Simulation summary

[PBEsol] ScSe (P63/mmc), (11-20) surface, 3.7 Å film: work function Φ = 3.8 eV
[PBEsol] Fe4Ni, (10-11)-oriented film, t_film ≈ 8 Å, surface ∥ parent {733}_cubic, outermost Fe → Cu: work function Φ = 4.6 eV
[BEEF-vdW] Zr4AgZn (P4/mmm), (110) surface, 4.6 Å film: work function Φ = 4.1 eV
[rVV10] TaMoS4 (Pc, monoclinic), isolated sheet, 2-layer: work function Φ = 6.1 eV
[PBEsol] TaCu5 (P4/mmm), (101) surface, 7.8 Å film: work function Φ = 4.6 eV
[r²SCAN+SOC] WRh3 (Pm-3m), (111) surface, 11.0 Å film: work function Φ = 5.2 eV
[v2-sregTM] CrRh (P4/mmm), (110) surface, 11.1 Å film: work function Φ = 4.6 eV
[HSE06] Ta4W5Mo(1 1 0) surface (P4/mmm, tetragonal), 9.0 Å thick layer: work function Φ = 4.8 eV
[rev-vdW-DF2] YPt2Ga, (10-10)-oriented film, slab thickness of about 11 Å, indexed in the ordered cell, Pt atoms nearest the surface replaced with Au: work function Φ = 3.9 eV
[LDA] VO2(1 0 0) surface (I4/m, tetragonal), 5.0 Å thick layer: work function Φ = 5.5 eV; vs observed: VO2 (P21/c): work function = 4.81 eV
[PBEsol] PdGa3Sn(0 1 0) surface (P21/m, monoclinic), 3.9 Å thick layer: work function Φ = 4.3 eV
[r2SCAN] BaCaCuO3(1 0 0) surface (C2/m, monoclinic), 12.4 Å thick layer (remark: doubtful): work function Φ = 1.9 eV
[r2SCAN] VB3(11-20) surface (R-3m, rhombohedral), 4.4 Å thick layer: work function Φ = 4.9 eV
[PBEsol] Hf2TiSe6, isolated sheet: work function Φ = 5.3 eV
[PBEsol] Ag3In (Pmmn), (001) surface, 5.1 Å film: work function Φ = 4.4 eV
[r2SCAN] HfZrCSi(1 1 0) surface (P4/mmm, tetragonal), 5.0 Å thick layer (remark: doubtful): work function Φ = 4.8 eV
[PBEsol] VIr2Zn(1 1 0) surface (P4/mmm, tetragonal), 5.9 Å thick layer: work function Φ = 5.0 eV
[PBEsol] Pt8Sn (I4/mmm), (001) surface, 7.9 Å film: work function Φ = 5.5 eV
[HSE06] MgYAu2(10-10) surface (P63/mmc, hexagonal), 4.0 Å thick layer (remark: doubtful): work function Φ = 3.4 eV
[N12] Sc2IrPt(1 1 0) surface (P4/mmm, tetragonal), 4.5 Å thick layer: work function Φ = 3.4 eV
[BLYP] Sb4Se3Te3(0 0 1) surface (Immm, orthorhombic), 10.8 Å thick layer (remark: doubtful): work function Φ = 4.1 eV
[r²SCAN+SOC] HfZrNbS6, isolated sheet: work function Φ = 5.5 eV
[HSE06] V2TaNb2C5 (C2/m), (110) surface, 11.6 Å film: work function Φ = 4.2 eV
[HSE06] Nb6Mn5Ru(0 0 1) surface (Immm, orthorhombic), 19.4 Å thick layer: work function Φ = 4.5 eV